DFT results

r2SCAN gives a (110)-oriented cubic gallium arsenide surface (10.0 Å film) an electron affinity of 4.16 eV. In the lab, it shows an electron affinity of 4.07 eV (single crystal, (110) face, photoelectric threshold minus gap).

PBEsol predicts that a neutral Ti vacancy (site 1 of 5) in Hf2Ti5IrSi8 in Pm (32-atom cell) has a density of states within about 0.4 eV of the Fermi level of 0.444 states/eV per atom.

PBEsol gives a (101)-oriented tetragonal MoNi surface in #129 (10.9 Å film) a work function of 4.93 eV.

PBEsol gives a (110) film of FePt (about 8 Å thick) a density of states within about 0.2 eV of the Fermi level of 1.094 states/eV per atom, a spin polarisation near the Fermi level of -54.53 % and a largest spin moment on one atom of 3.148 μB.